Q: What does PBEsol give for Hg2MgTe3 (space group Imm2, No. 44)?
A: The volumetric mass density is 6.545 g/cm³, the average nearest-neighbour interatomic distance is 2.798 angstrom, the unit-cell edge length a is 4.609 angstrom, the unit-cell edge length b is 13.76 angstrom, the length of lattice vector c is 6.466 angstrom and the Hg-site bond length averaged over the 4 nearest neighbours is 2.821 angstrom.

Task: estimate the r²SCAN result for Ni3Cu3Co2 (space group Pm, No. 6).
Answer: volumetric mass density 9.186 g/cm³, average nearest-neighbour interatomic distance 2.452 angstrom, unit-cell edge length a 4.982 angstrom, unit-cell edge length b 3.540 angstrom, length of lattice vector c 5.457 angstrom and lattice parameter β (conventional cell) 114.5 deg

Q: What does HSE06 give for Sn2SrRb2Se4 (space group C2/m, No. 12)?
A: The volumetric mass density is 4.428 g/cm³, the average nearest-neighbour interatomic distance is 2.891 angstrom, the unit-cell edge length a is 18.19 angstrom, the unit-cell edge length b is 4.262 angstrom, the length of lattice vector c is 8.855 angstrom and the lattice parameter β (conventional cell) is 117.5 deg.

Task: estimate the r²SCAN result for Al4CuCo2 (space group R-3m, No. 166).
Answer: volumetric mass density 5.312 g/cm³, average nearest-neighbour interatomic distance 2.403 angstrom, unit-cell edge length a 4.048 angstrom, length of lattice vector c 19.12 angstrom and Co-site bond length averaged over the 11 nearest neighbours 2.543 angstrom